Calculations on AlInSSe2 in Cc with DFT (PBEsol) yield an average high-frequency dielectric constant of 6.694 and a direction-averaged n(0) of 2.587. Calculations on tetragonal Ti$_2$Ta$_2$N$_3$ in I4/mmm with PET-OMat-S (machine-learned potential) yield an elastic tensor component C$_{44}$ of 140.1 GPa, a Poisson's ratio (Hill) of 0.261, a polycrystalline longitudinal sound velocity of 6.835 km s⁻¹, a transverse sound velocity v$_t$ of the polycrystalline aggregate of 3.890 km s⁻¹ and a Debye temperature derived from elastic moduli of 572.5 K.